DFT results

CsK2CrO4 [I-42m] | r2SCAN+U | volume: 20 Å³ per atom
Sr₂TmTaO₆ [P2₁/c] | HSE (remark: 4f levels left out) | calculated band gap: 5.5 eV
As2S3 [P-1], (001) surface | HSE06, as a correction to r2SCAN+rVV10 | ionisation energy by HSE06: 5.84 eV | electron affinity by HSE06 at the most stable face: 3.35 eV
CaO₃(2 1 1) [Aea2] | r²SCAN (remark: may be polar) | surface energy: 1.0 J/m²